Simulation summary

MgCoMnO₄ (space group No. 10) by r²SCAN+U -> bulk modulus B0 140 GPa
Ba₂AuSn₃ (space group No. 69), Sn-119 Moessbauer spectrometry by r2SCAN meta-GGA -> mean isomer shift δ with respect to CaSnO₃ or SnO₂ 1.96 mm/s
Sr₂IrSi₂ (space group No. 12) by r2SCAN meta-GGA -> bulk modulus B0 55 GPa
Sr₈AgIn₂ (space group No. 12) by r2SCAN meta-GGA -> modulus of rigidity 11.0 GPa, elastic modulus 27.6 GPa, Poisson's ratio 0.25, crystallographic density Dx 3.85 g/cm^3, modulus of hydrostatic compression 18.1 GPa, universal anisotropy index (5G_V/GR + KV/KR − 6) 0.93
TaCoNiPt (space group No. 47) by r2SCAN meta-GGA -> electron occupation of the 5d subshell per platinum atom 8.9, EF-referenced center of mass of the occupied Pt 5d partial DOS -4.95 eV
NSe2 (space group P1) by r²SCAN+rVV10 -> B/G 1.99, P-wave velocity VP 1.74 km/s, transverse speed of sound 0.95 km/s, average acoustic velocity 1.06 km/s, Debye temperature 104 K, glass limit of κ_lat 0.22 W/(m·K)
Nb₃Mo₄ (space group No. 148) by r2SCAN meta-GGA -> DOS at EF 0.54 per eV per atom
Cu₂O₂F (space group No. 139) by r2SCAN meta-GGA -> magnitude of the O quadrupole coupling constant 3.66 MHz, O NQR frequency ν_NQR (highest line) 1.10 MHz, Vzz(F) 18.8 ×10²¹ V/m², quadrupole asymmetry parameter for fluorine 0.01